According to r²SCAN, Sn2HgSe2Te [P3m1] has a formation energy of -0.27 eV atom⁻¹.